Computed values

compound; symmetry; case; method; remark; bulk modulus B_0 [GPa]
AgPbCl₃; Pm; -; SevenNet-0 (machine-learned potential); -; 15
BaGa₂Te₄; Cccm; -; PBEsol; -; 24
KNa₂BiBr₆; R3; -; HISS; -; 15
ScVN₂; R3̄m; -; PBEsol; -; 275
MgTaIr2; Pmmm; -; HSE06; -; 199
Cu2ZnI4; P-42m; -; GFN1-xTB (tight binding); -; 25
Cs₂NbF₄; I4/mmm; -; PBEsol; -; 44
Ba₄TeSe₃; R3̄m; -; SevenNet-l3i5 (machine-learned potential); -; 32
Pt₆Te₃Se; R3; -; MACE-MPA-0 (machine-learned potential); -; 94
YAgS2; C2/m; -; PET-OMAD-S (machine-learned potential); -; 54
HfPdCuSi₂; I4̄m2; -; HSE06; -; 168
La₆TeS₁₂; R3̄; -; r2SCAN; -; 59
Ir₄NbV₃; I4/mmm; -; SevenNet-0 (machine-learned potential); -; 271
HfMo₂SiC₄; P3m1; -; SevenNet-l3i5 (machine-learned potential); doubtful: it relaxed to a cell whose proportions differ from the given one's by over 8%; 188
Na₂PdS₂; Cmc2₁; -; SevenNet-l3i5 (machine-learned potential); -; 36
Ca₂AuO₂Br; R3̄m; -; PET-MAD-S 1.6 (machine-learned potential); -; 62
Sc2ZnAl; P4/mmm; -; PBEsol; -; 83
Cs₂NaAlBr₆; Fm3̄m; -; HSE06; -; 17
CoGaGe; F4̄3m; -; PET-OMAD-S (machine-learned potential); -; 133
CsGaPH; P3m1; -; PBEsol; -; 38
CaNi₂PdZn₂; P3̄m1; -; PBEsol; -; 87
CuAuAl2O4; P-6m2; 1 + 1 superlattice; PET-OMat-S (machine-learned potential); -; 169
AgYAl; P6₃/mmc; -; MACE-MPA-0 (machine-learned potential); -; 61
GaAl₃As₂PSb; Pm; -; PBEsol; -; 68